Simulation summary

DFT-r2SCAN gives the random-alloy phase of CuIn<sub>0.375</sub>B<sub>0.625</sub>Se<sub>2</sub> (space group I-42d) a formation energy of -0.27 eV/atom.
r2SCAN+U gives Ba2CoB6O12 (space group R-3) a formation energy of -2.76 eV/atom.
r2SCAN+rVV10 gives hexagonal Mo1 S1 Te1 (space group P6<sub>3</sub>mc) a formation energy of -0.59 eV/atom.
DFT-r2SCAN gives the random-alloy phase of (Co<sub>0.25</sub>Fe<sub>0.75</sub>)<sub>2</sub>MnAl (space group Fm-3m) (remark: The cell didn't keep the structure that is given, since it was strained by 9%, so its values are those of a distorted form) a formation energy of -0.14 eV/atom.
DFT-r2SCAN predicts that tetragonal Sr<sub>2</sub>MgMoO<sub>6</sub> has a formation energy of -2.90 eV/atom.
DFT-r2SCAN predicts that the random-alloy phase of Zr(O<sub>0.875</sub>S<sub>0.125</sub>)<sub>2</sub> (space group P2<sub>1</sub>/c) (remark: The cell didn't keep the structure that is given, since its atoms moved up to 1.0 Å from their sites, so its values are those of a distorted form) has a formation energy of -3.36 eV/atom.
DFT-r2SCAN predicts that a random alloy of Hf0.625V0.375O2 (space group P21/c) has a formation energy of -3.30 eV/atom.
r2SCAN+U predicts that the random-alloy phase of Y<sub>2</sub>Mo<sub>0.5</sub>Ti<sub>1.5</sub>O<sub>7</sub> (space group Fd-3m) has a formation energy of -3.49 eV/atom.
r2SCAN+U predicts that triclinic Ag1 Fe2 Mo3 O12 (space group P-1) has a formation energy of -1.73 eV/atom.
r2SCAN+U gives a random alloy of NiTa1.5Sb0.5O6 (space group P42/mnm) a formation energy of -2.50 eV/atom.
r2SCAN+U predicts that rhombohedral O6 V1 Y3 (space group R-3) has a formation energy of -3.60 eV/atom.
r2SCAN+U predicts that orthorhombic Fe2 O5 Sr3 (space group Immm) has a formation energy of -2.46 eV/atom.
r2SCAN+U gives orthorhombic F2 La2 Ni1 O3 (space group Cccm) a formation energy of -3.36 eV/atom.
DFT-r2SCAN predicts that the random-alloy phase of YNb<sub>0.65</sub>Ta<sub>0.35</sub>O<sub>4</sub> (space group C2/c) has a formation energy of -3.50 eV/atom.
r2SCAN+rVV10 predicts that monoclinic Br6 In1 Y1 (space group C2) has a formation energy of -1.56 eV/atom.
r2SCAN+rVV10 predicts that α-GeSe has a formation energy of -0.21 eV/atom. Experiment gives it a formation enthalpy of -50.3 kJ/mol (298.15 K).
r2SCAN+rVV10 predicts that trigonal Ge1 Sb4 Se4 (space group P-3m1) has a formation energy of -0.18 eV/atom.
r2SCAN+rVV10 predicts that orthorhombic Br1 Co1 S1 (space group Pmmn) has a formation energy of -0.50 eV/atom.
r2SCAN+rVV10 predicts that Bi3TeCl7 (space group P3m1) has a formation energy of -1.04 eV/atom.
DFT-r2SCAN gives the random-alloy phase of V<sub>0.5</sub>Al<sub>0.5</sub>B<sub>2</sub> (space group P6/mmm) a formation energy of -0.39 eV/atom.
r2SCAN+rVV10 predicts that C20H10BF2N3S4 (space group P-1) has a formation energy of -0.14 eV/atom.
r2SCAN+rVV10 gives rhombohedral As4 Se3 (space group R-3m) a formation energy of -0.06 eV/atom.
r2SCAN+rVV10 gives monoclinic Ag2 In2 S3 Se1 (space group C2) a formation energy of -0.54 eV/atom.
r2SCAN+U gives the random-alloy phase of Sr<sub>3</sub>V<sub>1.25</sub>Ti<sub>0.75</sub>O<sub>7</sub> (space group I4/mmm) a formation energy of -3.15 eV/atom.
r2SCAN+rVV10 predicts that monoclinic Te3 Ti2 (space group P2<sub>1</sub>/m) has a formation energy of -0.87 eV/atom.
DFT-r2SCAN gives MoSi2-type Ti<sub>2</sub>Zn a formation energy of -0.18 eV/atom.
DFT-r2SCAN predicts that hexagonal B2 Yb1 (space group P6/mmm) has a formation energy of -0.49 eV/atom.
DFT-r2SCAN gives orthorhombic Cu2 F5 Ni1 (space group Cmcm) a formation energy of -1.75 eV/atom.
DFT-r2SCAN predicts that the random-alloy phase of Zn<sub>0.75</sub>Mn<sub>0.25</sub>Se (space group F-43m) has a formation energy of -0.86 eV/atom.
r2SCAN+rVV10 predicts that Pb2HCl5 (space group Cmcm) has a formation energy of -1.12 eV/atom.
DFT-r2SCAN predicts that 2-MnP<sub>4</sub> has a formation energy of -0.35 eV/atom.
DFT-r2SCAN predicts that B-Ta2O5 (space group C2/c) has a formation energy of -3.09 eV/atom. Experimentally, Ta2O5 (β, orthorhombic) has a formation enthalpy of -2047.3 kJ/mol.